Calculated properties

ordered CuScS1.5Se0.5 (space group No. 5) (-1% [100] uniaxial strain) was studied in PBEsol, where its average volume per atom equals 20.9 Å^3/atom.
Within PBE+D3(BJ), LiInBr2I2 (space group No. 10) ((100) biaxial strain, ε = +1%) is found to have an average volume per atom of 31.2 Å^3/atom.